DFT results

According to PBEsol, Mg$_{4}$TiAg$_{5}$ [No. 123] has an enthalpy of formation of -0.17 eV per atom.
At the r2SCAN+D3(BJ) level, ordered W$_{0.75}$Mo$_{0.25}$Se$_{1.5}$Te$_{0.5}$ [No. 25] shows an enthalpy of formation of -0.50 eV per atom.
At the PBEsol level, HgCd$_{6}$Se$_{5}$Te$_{2}$ [No. 160] shows an enthalpy of formation of -0.45 eV per atom.
According to mBEEF, Li3UO4 [P2/c] (remark: doubtful: it includes the strain energy of another functional's geometry) has an enthalpy of formation of -2.74 eV per atom.
According to SevenNet-l3i5 (machine-learned potential), LaMnRuP$_{2}$ [No. 5] has an enthalpy of formation of -0.96 eV per atom.
According to PBEsol, NbCoSi [No. 216] has an enthalpy of formation of -0.70 eV per atom.
At the TPSS level, ordered Sc$_{0.5}$Al$_{0.5}$N [No. 166] shows an enthalpy of formation of -1.60 eV per atom.
At the vdW-DF-cx level, NbMo2Se2Te4 [P3m1] shows an enthalpy of formation of -0.45 eV per atom.
According to r2SCAN, Ga$_{4}$Al$_{3}$NAs$_{6}$ [No. 160] has an enthalpy of formation of -0.44 eV per atom.
According to HSE06, Na$_{5}$AgAs$_{2}$ [No. 166] has an enthalpy of formation of -0.44 eV per atom.
According to RPA@r2SCAN, MoPd$_{3}$Si$_{2}$ [No. 123] has an enthalpy of formation of -0.14 eV per atom.
At the LDA level, mercurous fluoride [No. 186] (remark: doubtful: it includes the strain energy of another functional's geometry) shows an enthalpy of formation of -1.03 eV per atom. As measured, Hg2F2 (tetragonal, I4/mmm) has a formation enthalpy of -492 kJ/mol (298 K).
According to HSE06, PtNi$_{8}$ [No. 139] (moments aligned ferromagnetically) (remark: doubtful: it includes the strain energy of another functional's geometry) has an enthalpy of formation of -0.13 eV per atom.
At the r2SCAN level, Cr2NiIr5 [I4/mmm] shows an enthalpy of formation of -0.17 eV per atom.
According to r2SCAN, Hf$_{2}$MnIr$_{2}$NiAl$_{2}$ [No. 115] has an enthalpy of formation of -0.77 eV per atom.
At the r2SCAN level, Sc$_{2}$InP [No. 166] shows an enthalpy of formation of -1.07 eV per atom.
At the r2SCAN level, NiPtCuAl3 [Pmm2] shows an enthalpy of formation of -0.30 eV per atom.
At the PBEsol level, Mn$_{2}$NiAu$_{3}$ [No. 65] shows an enthalpy of formation of 0.01 eV per atom.
At the r2SCAN level, In$_{3}$Y$_{3}$RhCuZn [No. 190] shows an enthalpy of formation of -0.65 eV per atom.
At the PET-OMat-S (machine-learned potential) level, Ba$_{2}$Mg$_{4}$GaSn$_{3}$ [No. 115] shows an enthalpy of formation of -0.45 eV per atom.
According to TM, CsCdBiBr$_{6}$ [No. 163] (remark: doubtful: it includes the strain energy of another functional's geometry) has an enthalpy of formation of -1.22 eV per atom.
According to r2SCAN+D3(BJ), C$_{3}$H$_{3}$IN$_{2}$O$_{3}$ [No. 11] has an enthalpy of formation of -0.09 eV per atom.
At the PET-MAD-S 1.6 (machine-learned potential) level, Y$_{2}$Ga$_{2}$Sn$_{2}$N [No. 139] shows an enthalpy of formation of -0.59 eV per atom.
According to N12, Na$_{2}$InH$_{5}$ [No. 123] has an enthalpy of formation of 0.25 eV per atom.